When cubic Cu4CoNb (F-43m) is calculated with PBEsol, the νH is 0.327, the aggregate compressional wave velocity VP is 5.717 km s⁻¹, the transverse sound velocity vt of the polycrystalline aggregate is 2.897 km s⁻¹ and the θD from elastic constants is 420.9 K.